Simulation summary

Y4GaGe3 in #25 by r2SCAN → average interband ε₂ between 800 and 2500 nm 18
CaLaZnSi3 in #69 by r2SCAN → average interband ε₂ between 800 and 2500 nm 31
La2Ni2Zn in #71 by r2SCAN → average interband ε₂ between 800 and 2500 nm 39
YMgRhIn3 in #51 by r2SCAN → average interband ε₂ between 800 and 2500 nm 25
Sr2BiSb2 in #71 by r2SCAN+rVV10 → average interband ε₂ between 800 and 2500 nm 7.6
V2Ru3 in #139 by r2SCAN → average interband ε₂ between 800 and 2500 nm 66
ThCr2Si2-type SrCo2Si2 in #139 by r2SCAN → average interband ε₂ between 800 and 2500 nm 21
Ta4InAlC2 in #187 by r2SCAN → average interband ε₂ between 800 and 2500 nm 23
PdAg4Au5 in #123 by r2SCAN → average interband ε₂ between 800 and 2500 nm 18
HfAu2 in #139 by r2SCAN → average interband ε₂ between 800 and 2500 nm 22
Ca4Pt3Ge in Pmm2 by r2SCAN → average interband ε₂ between 800 and 2500 nm 20
Zr4TiFe5 in #123 by r2SCAN → average interband ε₂ between 800 and 2500 nm 21